When YScIn2N4 in I-4m2 is calculated with DFT (PBEsol), the formation energy is -0.88 eV/atom. When Li2O3SeTa2 in P3m1 is calculated with HSE06 hybrid DFT, the formation energy is -1.93 eV/atom. When PdPu in Pnma is calculated with BEEF-vdW, the formation energy is -0.60 eV/atom. We ran r2SCAN+SOC on Mo3S8V in Cmcm (remark: doubtful: it includes the strain energy of another functional's geometry) and found that its formation energy is -0.99 eV/atom.